DFT results

Task: estimate the HSE06 on r2SCAN geometries result for SnO<sub>2</sub>:Zr (P42/mnm, 3.12% of Sn sites, [Zr] = 8.6×10²⁰ cm⁻³) (periodic array of neutral dopants, at the undoped r2SCAN lattice, no spin-orbit coupling) (remark: not checked against measurements).
Answer: zone-folding-corrected conduction-band group velocity relative to the undoped band's, at the Fermi level that one electron per dopant would give 0.98, unfolded conduction-band spectral weight at the Fermi level expected for one electron per dopant 96 %, relative Zr weight in conduction-band states at the one-electron-per-dopant filling level 0.3 % and pre-doping CB weight on the replaced atom at E<sub>F</sub> for 1 e⁻ per dopant 1.8 %

Q: What does rev-vdW-DF2 give for *Ru(C<sub>2</sub>H<sub>5</sub>)F<sub>4</sub> → *Ru(C<sub>2</sub>H<sub>4</sub>)F<sub>4</sub> + *H over Ru(0001) (remark: this method puts whole depositions too far uphill)?
A: The reaction energy with each species adsorbed separately is -0.27 eV.

Q: What does scalar-relativistic r2SCAN give for a pair of neutral Ne and Ba atoms in vacuum (lowest electronic state found, spin-unrestricted)?
A: The total spin squared ⟨S²⟩ at an interatomic distance of 1.2 Å is 0.00, the total spin squared ⟨S²⟩ at an interatomic distance of 1.3 Å is 0.00, the total spin squared ⟨S²⟩ at an interatomic distance of 1.4 Å is 0.00, the total spin squared ⟨S²⟩ at an interatomic distance of 1.5 Å is 0.00, the total spin squared ⟨S²⟩ at an interatomic distance of 1.6 Å is 0.00 and the total spin squared ⟨S²⟩ at an interatomic distance of 1.8 Å is 0.00.

Q: What does RPBE//rev-vdW-DF2 give for the reaction CH3NH* → CH3* + NH* on Si-terminated tetragonal MoSi2(112)?
A: The forward barrier E<sub>a</sub>,fwd, referenced to the adsorbed reactant is 2.41 eV.

Q: What does r2SCAN give for Ca on Ga's site in β-Ga2O3 (space group C2/m) (in its lowest form at each charge) (remark: not checked against measurements)?
A: The lowest principal value of the elastic dipole tensor for q = -1, E<sub>F</sub> = E<sub>VBM</sub> (positive = expansive) is 12.6 eV, the middle of the three eigenvalues of the elastic dipole P, charge state q = -1, Fermi level pinned at the VBM, P > 0 for expansion is 13.9 eV and the largest principal value of the elastic dipole tensor in charge state -1 with the Fermi level at the VBM (positive for lattice expansion) is 16.7 eV.

Task: estimate the HSE06 on r2SCAN geometries result for an O atom (neighbours Zn at 1.93 Å (which has 4 O), Ga at 1.96 Å (4 O), Zn at 2.01 Å (5 O), In at 2.21 Å (6 O); 2.51 Å from the defect) at interstitial H (charge -1; as H on metal; nearest metals Ga at 1.7 Å, Zn at 1.7 Å, Zn at 2.8 Å, Ga at 3.1 Å and Zn at 3.2 Å) in non-crystalline InGaZnO<sub>4</sub> (remark: such values missed their lab check; a learned potential made the glass; usually not the lowest form at this charge; the sign means little, as η is near 1).
Answer: NQCC C_Q for ¹⁷O 1.80 MHz and quadrupole asymmetry parameter η 0.93

Q: What does r2SCAN+rVV10//rev-vdW-DF2 give for CCN* → C2* + N* on Co/Si-terminated CoSi(100) (remark: not checked against measurements; the energy of spin polarization is rev-vdW-DF2's; the slab's lower magnetic state isn't used)?
A: The reaction energy with each species adsorbed separately is 0.32 eV.

Q: What does scalar-relativistic r2SCAN give for a pair of neutral Tc and Cs atoms in vacuum (lowest electronic state found, classical scattering by the repulsive part of the potential, by centre-of-mass energy) (remark: not checked against measurements)?
A: The momentum-transport cross section for collisions at 100 eV is 5.51 Å², the momentum-transport cross section for collisions at 300 eV is 3.55 Å², the momentum-transport cross section for collisions at 1000 eV is 1.97 Å² and the momentum-transport cross section for collisions at 3000 eV is 1.07 Å².